First-principles data

monoclinic Y3Ni4Al2(001) slab (C2/m), Y-terminated, with Ni beneath / r2SCAN / surface energy per unit area 1.33 J/m^2
orthorhombic Ca3In2P4(010) slab (Pnnm), Ca-terminated, with P beneath / r2SCAN / surface energy per unit area 0.84 J/m^2
CuIrSiS4 (Imma), (101) surface, ending in half a plane of Si over Cu / r2SCAN / surface energy per unit area 0.88 J/m^2
orthorhombic K2CuNbS4(010) slab (Fddd), terminated by 2 S, with K2CuNb beneath / r2SCAN+rVV10 / surface energy per unit area 0.36 J/m^2